Computed values

1. CH3CH(CH3)OH adsorbate on Ru(0001) predosed with 2.9 tmm per square nanometre, 1.02 nm² cell, tmm: trimethylenemethane: rev-vdW-DF2 (remark: this method missed its lab check on clean surfaces; it binds differently on the clean surface) change in adsorption energy from the clean surface (positive if weaker) 0.57 eV
2. adsorbed SiH2I2 on the Si-terminated tetragonal-phase MoSi2(112) slab with a preadsorbed C6H6 coverage of 1.8 nm⁻², simulation cell of 1.65 nm² in the surface plane: RPBE//rev-vdW-DF2 (remark: the same calculation in rev-vdW-DF2 missed its lab check on clean surfaces; the clean surface's cell may differ in width) change in adsorption energy from the clean surface (positive if weaker) 0.25 eV
3. AlH3(N(CH3)3) adsorbed on Mo(110) precovered with 2.9 (CH3)3CN per nm², simulation cell of 1.75 nm² in the surface plane: r2SCAN+rVV10//rev-vdW-DF2 (remark: the same calculation in rev-vdW-DF2 missed its lab check on clean surfaces; it may split as it lands; an adsorbed state may be short-lived; the clean surface's cell may differ in width) change in adsorption energy from the clean surface (positive if weaker) 0.87 eV
4. Rh(acac)(CO)2 adsorbed on Rh(211) precovered with 1.7 acac per nm², 1.78 nm² cell, acac: acetylacetonate: RPBE//rev-vdW-DF2 (remark: the same calculation in rev-vdW-DF2 missed its lab check on clean surfaces; an adsorbed state may be short-lived; it binds differently on the clean surface) change in adsorption energy from the clean surface (positive if weaker) 0.69 eV
5. SiH3Cl adsorbed on Si-terminated RhSi(011) (MnP type, axes b < a < c) carrying 12.6 preadsorbed Si per nm², simulation cell of 1.58 nm² in the surface plane: rev-vdW-DF2 (remark: this method missed its lab check on clean surfaces; an adsorbed state may be short-lived; the search may have missed a lower arrangement of the layer; the clean surface was searched harder than the layer; it binds differently on the clean surface) change in adsorption energy from the clean surface (positive if weaker) 0.26 eV
6. OH adsorbed on the (111) face of iridium with an existing adlayer of 1.2 EtCp/nm², simulation cell of 1.61 nm² in the surface plane: r2SCAN+rVV10//rev-vdW-DF2 (remark: the same calculation in rev-vdW-DF2 missed its lab check on clean surfaces; the clean surface's cell may differ in width) change in adsorption energy from the clean surface (positive if weaker) -0.03 eV
7. atomic H adsorbed on Al/Sc-terminated Al3Sc(111) precovered with 2.5 (MeCp) per nm², simulation cell of 2.03 nm² in the surface plane: rev-vdW-DF2 (remark: this method missed its lab check on clean surfaces; the surface itself rearranges; may include a further rebuilding of the surface; the clean surface's cell may differ in width) change in adsorption energy from the clean surface (positive if weaker) 0.09 eV
8. SiH2Cl2/NbSi2(10-12) (Si termination, CH3 precoverage 7.8 nm⁻²), simulation cell of 1.53 nm² in the surface plane: optB88-vdW//rev-vdW-DF2 (remark: the same calculation in rev-vdW-DF2 missed its lab check on clean surfaces; the surface itself rearranges; it may split as it lands; an adsorbed state may be short-lived; may include a further rebuilding of the surface; it binds differently on the clean surface) change in adsorption energy from the clean surface (positive if weaker) 0.33 eV
9. SiH3SiHSiH3 adsorbed on Si-terminated TaSi2(10-12) precovered with 9.2 Cl per nm², simulation cell of 1.53 nm² in the surface plane: r2SCAN+rVV10//rev-vdW-DF2 (remark: the same calculation in rev-vdW-DF2 missed its lab check on clean surfaces; the surface itself rearranges; the layer rearranges into a higher form than its reference, and a lower one may exist; an adsorbate has partly split; an adsorbed state may be short-lived; the layer has a lower arrangement that the search missed; may include a further rebuilding of the surface; the layer is metastable) change in adsorption energy from the clean surface (positive if weaker) 2.13 eV
10. Al(CH3)3 adsorbed on the Cl-precovered (7.8 nm⁻²), Al/Ir-terminated IrAl(110) surface, simulation cell of 1.02 nm² in the surface plane: r2SCAN+rVV10//rev-vdW-DF2 (remark: the same calculation in rev-vdW-DF2 missed its lab check on clean surfaces; the layer rearranges into a higher form than its reference, and a lower one may exist; it may split as it lands; a bond is so stretched that an adsorbate may be little more than its pieces; an adsorbed state may be short-lived; it binds differently on the clean surface) change in adsorption energy from the clean surface (positive if weaker) 0.94 eV
11. Cu(P(CH3)3)(acac) adsorbed on Al-terminated θ-CuAl2(001) precovered with 5.5 CH3 per nm², 1.83 nm² cell, acac: acetylacetonate: RPBE//rev-vdW-DF2 (remark: the same calculation in rev-vdW-DF2 missed its lab check on clean surfaces; the surface itself rearranges; the layer rearranges into a higher form than its reference, and a lower one may exist; it may split as it lands; a bond is so stretched that an adsorbate may be little more than its pieces; the clean surface was searched harder than the layer) change in adsorption energy from the clean surface (positive if weaker) 2.15 eV
12. Si2H6 adsorbed on Co/Si-terminated CoSi(100) precovered with 3.2 Me-amd per nm², 1.56 nm² cell, Me-amd: N,N'-dimethylacetamidinate: optB88-vdW//rev-vdW-DF2 (remark: the same calculation in rev-vdW-DF2 missed its lab check on clean surfaces; it may split as it lands; an adsorbed state may be short-lived; the layer has a lower arrangement that the search missed; the clean surface's cell may differ in width) change in adsorption energy from the clean surface (positive if weaker) 1.25 eV